DFT results

TiB2 on ZnTe(110) | r2SCAN with HSE06 band edges (remark: this method failed a lab check: a barrier's change between two contacts on one III–V crystal; this method failed a lab check: a barrier's change between two nitrides or other such compounds on Si or Ge) | n-SBH 1.03 eV | p-SBH 0.929 eV
Tl on GaAs(001) | r2SCAN with HSE06 band edges (remark: this method failed a lab check: a barrier's change between two contacts on one III–V crystal; this method failed a lab check: a barrier's change between two nitrides or other such compounds on Si or Ge) | n-SBH 0.824 eV | p-SBH 0.401 eV
monolayer Bi₂Se₃ in contact with HfN(100) | r2SCAN+rVV10 with HSE06 band edges (remark: the sheet didn't stay whole; this method failed a lab check: a barrier's change between two contacts, against spectra) | p-SBH 1.82 eV
MgPSe₃(0001) [R3̄] grown on Si(111) [Fd3̄m] | r2SCAN+rVV10 | minimum atom–atom distance between film and substrate 2.35 Å
P3221 CaIr2P2(0001) on Fd-3m Si(111) | r2SCAN+rVV10 | work of separation per unit area 2.82 J m⁻² | minimum atom–atom distance between film and substrate 2.28 Å | interface dipole potential step ΔV -0.365 eV
ZnSe(100) [F4̄3m] grown on MoSe₂(0001) [P6₃/mmc], fit 2 | r2SCAN+rVV10 | work of separation per unit area 0.323 J m⁻² | minimum atom–atom distance between film and substrate 2.87 Å | interface dipole potential step ΔV 0.423 eV
chromium in aluminum at 550 K | r²SCAN | grain boundary segregation free energy -0.051 eV | E_seg at the most stable site -0.170 eV | ΔV per solute atom -3.42 Å³
Al(111) [Fm3̄m] deposited on Ba₂ZnBi₂(010) [Ibam] | r2SCAN+rVV10 with HSE06 band edges (remark: this method failed a lab check: a barrier's change between two metals on one substrate) | n-SBH 0.213 eV | p-SBH -0.181 eV
NdOBr(001) [P4/nmm] grown on BaTiO₃(100) [Amm2] | r2SCAN+rVV10 | work of separation per unit area 0.506 J m⁻² | minimum atom–atom distance between film and substrate 2.86 Å | interface dipole potential step ΔV -0.869 eV
CuAlP₂Se₆ bilayer | r2SCAN+rVV10 | normal stiffness 54.7 GPa/nm | interlayer shear stiffness 13.6 GPa/nm | van der Waals gap (nucleus to nucleus) 3.33 Å
R-3m BaGeF6(11-20) on I-42d CuGaS2(101) | r2SCAN+rVV10 with HSE06 band edges | barrier height for holes going from BaGeF₆ to CuGaS₂ -4.90 eV | barrier height for electrons going from CuGaS₂ to BaGeF₆ 1.47 eV
K(110) deposited on Sn-terminated Ti₂SnC(0001) | r2SCAN+rVV10 | interface separation energy 1.25 J m⁻² | effective work of adhesion min(W_sep, 2γ_metal) 0.265 J m⁻² | equilibrium contact angle 0 ° | interfacial spacing d 2.90 Å
K₂S(111) [Fm3̄m]/MoSe₂(0001) [P6₃/mmc] stack, fit 2 | r2SCAN+rVV10 with HSE06 band edges | barrier height for holes going from K₂S to MoSe₂ 0.641 eV | barrier height for electrons going from MoSe₂ to K₂S 2.59 eV
TiAl₃(101) [I4/mmm] grown on HfO₂(111) [Fm3̄m], fit 2 | r2SCAN+rVV10 (remark: this method failed a lab check: work of separation) | work of separation per unit area 1.37 J m⁻²
β-AlGaO3/β-Al1.5Ga0.5O3 on β-Al1.25Ga0.75O3(001) | a dielectric-dependent hybrid + spin-orbit coupling | barrier height for electrons going from β-AlGaO₃ to β-Al₁.₅Ga₀.₅O₃ 0.392 eV | calculated energy gap of β-AlGaO₃ 6.41 eV | calculated energy gap of β-Al₁.₅Ga₀.₅O₃ 6.97 eV
R-3c GaF3(01-12) on P21/c TaON(100) | r2SCAN+rVV10 with HSE06 band edges | barrier height for holes going from GaF₃ to TaON -3.40 eV | barrier height for electrons going from TaON to GaF₃ 1.28 eV
AlSb(110) [F4̄3m]/CdS(110) [F4̄3m] stack | r2SCAN+rVV10 with HSE06 band edges | barrier height for holes going from AlSb to CdS 1.85 eV | barrier height for electrons going from CdS to AlSb 1.30 eV
Cu(001) deposited on WC-terminated W₂C(110) | r2SCAN+rVV10 | interface separation energy 3.32 J m⁻² | effective work of adhesion min(W_sep, 2γ_metal) 3.32 J m⁻² | equilibrium contact angle 49.9 ° | interfacial spacing d 1.45 Å
ZrSe₃/Bi₂Te₂S vdW heterojunction | HSE06 with r2SCAN's spin-orbit shift | calculated energy gap of ZrSe₃ 1.22 eV
In₂SrP₂ [P6₃/mmc] | HSE06 | calculated E_gap 1.02 eV
NdSe₂(100) [P2₁/c] grown on MoTe₂(0001) [P6₃/mmc] | r2SCAN+rVV10 | work of separation per unit area 0.302 J m⁻² | minimum atom–atom distance between film and substrate 3.73 Å | interface dipole potential step ΔV 0.103 eV
Fdd2 Sr3P4(110) on C2/m Ga2O3(100) | r2SCAN+rVV10 with HSE06 band edges | barrier height for holes going from Sr₃P₄ to Ga₂O₃ 3.52 eV | barrier height for electrons going from Ga₂O₃ to Sr₃P₄ 0.853 eV
Ho on CdS(101̄0) | r²SCAN | γ_int -4.30 J m⁻²
CsBr(110) [Pm3̄m]/InGaP₂(001) [P4̄m2] [zincblende (100)] stack | r2SCAN+rVV10 with HSE06 band edges | barrier height for holes going from CsBr to InGaP₂ -1.97 eV | barrier height for electrons going from InGaP₂ to CsBr 1.82 eV
I41/a CaWO4(112) on C2/c Ta2O5(111) | r2SCAN+rVV10 with HSE06 band edges | barrier height for holes going from CaWO₄ to Ta₂O₅ -1.09 eV | barrier height for electrons going from Ta₂O₅ to CaWO₄ -0.195 eV
R-3 ZnGeO3(0001) on I4/mmm Sr4As2O(101) | r2SCAN+rVV10 | work of separation per unit area 1.79 J m⁻² | minimum atom–atom distance between film and substrate 2.38 Å | interface dipole potential step ΔV 1.28 eV
NbAs(101) [I4₁md] grown on ScNiSb(110) [F4̄3m] | r2SCAN+rVV10 (remark: this method failed a lab check: work of separation) | work of separation per unit area 2.51 J m⁻²
PbTe(100) [Fm3̄m] grown on Ca₄P₂O(001) [I4/mmm] | r2SCAN+rVV10 | work of separation per unit area 1.05 J m⁻² | minimum atom–atom distance between film and substrate 3.00 Å | interface dipole potential step ΔV 1.89 eV
Ni3Sn-type Ni₃Zr | r²SCAN | crystallographic density Dx 8.65 g/cm^3 | decomposition energy ΔEd (compound minus competing phases) -32 meV/atom | cohesive energy 5.35 eV atom⁻¹ | density of states at the Fermi level 0.33 per eV per atom; vs experimental value: density 8.3 g/cm³
Fm-3m Ca(111) on Fm-3m PrH2(111) | r2SCAN+rVV10 | work of separation per unit area 1.21 J m⁻² | minimum atom–atom distance between film and substrate 2.33 Å | contact potential difference V_CPD 0.253 eV
P21/m Ir4Si5(100) on Fm-3m Cu(110), fit 2 | r2SCAN+rVV10 | work of separation per unit area 2.89 J m⁻² | minimum atom–atom distance between film and substrate 2.35 Å | contact potential difference V_CPD 0.219 eV
InTe(100) [Fm3̄m] grown on Al₂O₃(100) [C2/m] | r2SCAN+rVV10 | minimum atom–atom distance between film and substrate 3.35 Å | interface dipole potential step ΔV 0.0386 eV